DFT results

Q: What does r2SCAN, from the Fermi surface give for ordered Hf0.5Zr0.5N (P4/mmm, no. 123)?
A: The mean plasma frequency is 8.99 eV.

Q: What does r2SCAN, from the Fermi surface give for NbIn4 (Im-3m)?
A: The mean plasma frequency is 2.76 eV.

Task: estimate the r2SCAN+rVV10, from the Fermi surface result for Lu2PSe (P4/mmm).
Answer: mean plasma frequency 5.35 eV

Task: estimate the r2SCAN, from the Fermi surface result for La1 Mg1 Sb2 (Pbcm, no. 57).
Answer: mean plasma frequency 3.03 eV

Q: What does r2SCAN+rVV10, from the Fermi surface give for Cd1 Cu1 (Pm-3m, no. 221)?
A: The mean plasma frequency is 9.50 eV.

Task: estimate the r2SCAN, from the Fermi surface result for Cu2 In3 Sn1 (Pn-3m, no. 224).
Answer: mean plasma frequency 7.32 eV

Q: What does r2SCAN, from the Fermi surface give for Ge1 Ho1 Ru1 (Pnma, no. 62)?
A: The mean plasma frequency is 3.00 eV.

Q: What does r2SCAN, from the Fermi surface give for B4 Th1 (P4/mbm, no. 127)?
A: The mean plasma frequency is 4.87 eV.

Q: What does r2SCAN, from the Fermi surface give for MgTa3N4 (P63/mmc)?
A: The mean plasma frequency is 3.15 eV.

Task: estimate the r2SCAN, from the Fermi surface result for Al1 Y1 (Cmcm, no. 63).
Answer: mean plasma frequency 3.87 eV

Task: estimate the r2SCAN, from the Fermi surface result for F6 Sn1 Tl1 (R-3, no. 148).
Answer: mean plasma frequency 0.33 eV

Q: What does r2SCAN, from the Fermi surface give for Al1 Ga2 Ni2 (P-3m1, no. 164)?
A: The mean plasma frequency is 5.54 eV.